{"compound": "Al2 C1 N1 O1 Y1", "space_group": "R-3m, No. 166", "method": "r²SCAN", "electron band mass [m0]": 0.38}
{"compound": "ordered PbCd0.5Zn0.5Se2", "space_group": "P3m1, No. 156", "method": "r²SCAN", "electron band mass [m0]": 0.60}
{"compound": "Ba2ZnS3", "space_group": "Pnma", "system": "+1.6% biaxial strain in the (001) plane, other dimensions held", "method": "r²SCAN", "electron band mass [m0]": 0.59}
{"compound": "Ca2 Cr1 I1 O3", "space_group": "P4/nmm, No. 129", "method": "LDA+U", "electron band mass [m0]": 0.58}
{"compound": "Ca1 Cl6 Si1", "space_group": "Fm-3m, No. 225", "method": "LDA", "electron band mass [m0]": 0.42}
{"compound": "CsAs4N3O6", "space_group": "P6/mmm", "system": "+1.8% shear strain between [1-100] and [11-20]", "method": "mBJ", "electron band mass [m0]": 0.51}
{"compound": "Li2SrSe2 (lithium strontium selenide)", "space_group": "P-3m1, No. 164", "method": "HSE03", "electron band mass [m0]": 0.60}
{"compound": "Ba2Zn2PSbO", "space_group": "Cm", "system": "on the lattice of Ba2Zn2PAsO", "method": "LDA", "remark": "doubtful: the gap is so narrow that the bands may be inverted", "electron band mass [m0]": 0.20}
{"compound": "CO2", "space_group": "P42/mnm", "system": "at 1.5 GPa", "method": "HSE06+D3", "electron band mass [m0]": 0.71}
{"compound": "C14H14N4O4", "space_group": "P-1, No. 2", "system": "+1.5% biaxial strain in the (100) plane", "method": "GAM", "remark": "doubtful", "electron band mass [m0]": 5.23}
{"compound": "Ag4 Au1 Cu1 Ta2 Te8", "space_group": "I-4m2, No. 119", "method": "GGA-PBEsol", "remark": "doubtful", "electron band mass [m0]": 1.03}
{"compound": "CAsF5N2OSe2", "space_group": "P21/c", "system": "on the lattice of CAsF5N2OS2", "method": "r²SCAN+rVV10", "electron band mass [m0]": 3.37}
{"compound": "ZnSnSe3 (zinc tin selenide)", "space_group": "R-3, No. 148", "method": "r²SCAN", "electron band mass [m0]": 0.11}
{"compound": "ordered PbMnS0.5Te1.5", "space_group": "C2/m, No. 12", "method": "r²SCAN", "remark": "not the ground state; doubtful", "electron band mass [m0]": 0.21}
{"compound": "wurtzite-kesterite copper zinc silicon sulfide", "system": "-4.5% biaxial strain in the (001) plane, other dimensions held", "method": "r²SCAN", "remark": "doubtful", "electron band mass [m0]": 0.42}
{"compound": "hexagonal SrNiO3", "space_group": "P63/mmc", "system": "at 3 GPa", "method": "vdW-DF", "electron band mass [m0]": 1.40}
{"compound": "As1 Br2 F1", "space_group": "Cm, No. 8", "method": "HSE06+D3(BJ)", "remark": "doubtful: it relaxed to a cell whose proportions differ from the given one's by over 8%", "electron band mass [m0]": 0.85}
{"compound": "H3 Li1 O2", "space_group": "C2/m, No. 12", "system": "+1.5% biaxial strain in the (001) plane", "method": "r²SCAN+D4", "electron band mass [m0]": 0.56}
{"compound": "hexachlorobenzene (C6Cl6)", "method": "r²SCAN+D3(BJ)-ATM", "electron band mass [m0]": 0.81}
{"compound": "As1 H1 Sr1", "space_group": "R3m, No. 160", "system": "+1.5% biaxial strain in the (0001) plane, other dimensions held", "method": "vdW-DF-cx", "electron band mass [m0]": 0.35}
{"compound": "RbPb2F5", "space_group": "I4/mmm", "method": "r²SCAN+rVV10", "electron band mass [m0]": 0.47}
{"compound": "SO3 (sulphur trioxide)", "space_group": "Ama2, No. 40", "method": "HSE06+D3", "electron band mass [m0]": 0.74}
{"compound": "Al2 S4 Te1", "space_group": "C2/m, No. 12", "system": "+3% shear strain between [010] and [100]", "method": "r²SCAN+D3(BJ)", "electron band mass [m0]": 0.43}
{"compound": "Bi2 Ge1 Te4", "space_group": "R-3m, No. 166", "method": "rVV10", "electron band mass [m0]": 0.12}
{"compound": "Ag1 Cl6 Fr1 Ga1 K1", "space_group": "F-43m, No. 216", "method": "r²SCAN", "electron band mass [m0]": 0.29}
{"compound": "Na2CN2 (disodium cyanamide)", "space_group": "C2/m, No. 12", "method": "HSE06", "electron band mass [m0]": 0.64}
{"compound": "Pb3MgS4", "space_group": "P4/mmm", "system": "+1% biaxial strain in the (001) plane", "method": "r²SCAN", "electron band mass [m0]": 0.18}
{"compound": "Cd2 Pb3 S4 Se1", "space_group": "R3m, No. 160", "method": "GGA-PBEsol", "remark": "doubtful", "electron band mass [m0]": 0.20}
{"compound": "C10H16N2O2", "space_group": "P-1, No. 2", "system": "at 1 GPa", "method": "rVV10", "electron band mass [m0]": 2.20}
{"compound": "ordered Mg0.5Zn0.5S", "space_group": "Pmc21, No. 26", "system": "-2.4% uniaxial strain along [010]", "method": "MS2", "electron band mass [m0]": 0.24}
{"compound": "ScIn3S6", "space_group": "R32", "system": "R32 order with 50% unlike pairs", "method": "GGA-PBEsol", "electron band mass [m0]": 0.15}
{"compound": "Al5 As4 Ga1 Sb2", "space_group": "P3m1, No. 156", "method": "r²SCAN", "remark": "doubtful: the gap is so narrow that the bands may be inverted", "electron band mass [m0]": 0.11}